Crystal & Space group & System & Theory & Result & experimental value \\
\hline
CdPb4S3Se2 & No. 107 & +2.25% biaxial strain in the (110) plane & r²SCAN & E_strained − E_unstrained 9.257 meV per atom; average in-plane stress (σxx + σyy)/2 (tensile > 0) 2.219 GPa & - \\
ZnNiLa2 & No. 38 & +3% biaxial strain in the (001) plane, other dimensions held & r²SCAN & calculated VBM–CBM gap 0.00 eV & - \\
ditantalum pentoxide (Ta2O5) & No. 59 & +3% uniaxial strain along [010] & GGA-PBEsol & wavenumber of the lowest-lying optical phonon at the Brillouin zone centre (negative if imaginary) 22.15 cm-1; directionally averaged lattice thermal conductivity κL at 300 K 10.21 W/mK; isotopically pure lattice thermal conductivity κ_pure at 300 K, averaged over x, y and z 10.21 W/mK & Ta2O5 (phase not stated): thermal conductivity = 0.12 W/(m K) (cross-plane, 0.5-2.0 um sputtered film on silicon) \\
YSeCl & No. 216 & on the lattice of LaSeCl & GGA-PBEsol & calculated VBM–CBM gap 2.37 eV & - \\
B2Al2NAs2P & No. 1 & - & MS1 & me* 0.28 m_e & - \\
Hg2Cd4S4TeSe & No. 1 & - & r²SCAN & wavenumber of the lowest-lying optical phonon at the Brillouin zone centre (negative if imaginary) 25.94 cm-1 & - \\
stannite HgCu2GeS4 & No. 121 & -2.25% uniaxial strain along [110], other dimensions held & PBE0 & calculated minimum direct band gap 1.944 eV; E_strained − E_unstrained 4.177 meV per atom; uniaxial tensile stress (negative in compression) -2.980 GPa & unstrained HgCu2GeS4 (high-temperature orthorhombic, Pmn21): band gap = 1.6 eV \\
Ga4InP3Sb2 & No. 160 & - & r²SCAN & theoretical density 4.908 g/cm³; average nearest-neighbor distance 2.465 angstrom; lattice parameter a 4.116 angstrom; cell parameter along the c axis 50.52 angstrom; mean distance between the phosphorus site and the 4 closest atoms 2.479 angstrom & - \\